Formula	Symmetry	Case	Functional	Remark	Density of states within about 0.4 eV of the Fermi energy [states/eV per atom]
Ba2AuSn3	Fmmm	Sb substituting for Sn (site 1 of 2), 1 in 12	PBEsol	-	0.414
Y3Zn2Al7	R-3m	neutral Y vacancy (20-fold site), 48-atom cell	SOGGA	-	0.339
NiAs-type TiS	-	substitutional Sn impurity at the Ti site, 1-in-18 replacement	r2SCAN	-	0.663
hexagonal VIrCo	P6₃/mmc	substitutional Ru impurity at the Co site, 1-in-12 replacement	r2SCAN	-	0.710
monoclinic WAs₂	C2/m	substitutional Pt impurity at the W site, 1-in-12 replacement	PBEsol	-	0.404
tetragonal Mo₅Ag₂	I4/mmm	-	v2-sregTM	-	0.828
trigonal Zr₆FeSb₂	P31m	substitutional Hf impurity at the Zr site (14-fold site), 1-in-18 replacement	r2SCAN	-	0.906
monoclinic La₂Ru₂Zn	C2/m	-	HSE06	-	0.489
tetragonal WPt₉In₂	P4/mmm	substitutional Al impurity at the Pt site (site 3 of 4), 1-in-18 replacement	r2SCAN	-	0.516
tetragonal Sc₄ZrCu	P4/mmm	-	HSE06	-	0.843
cubic Ni₄CuIn	F4̄3m	neutral H at an interstitial site, 24 atoms per supercell	HSEsol	not the ground state; doubtful	0.586
triclinic Pd₃InAs	P1	substitutional Ag impurity at the In site (site 1 of 2), 1-in-6 replacement	PBEsol	-	0.409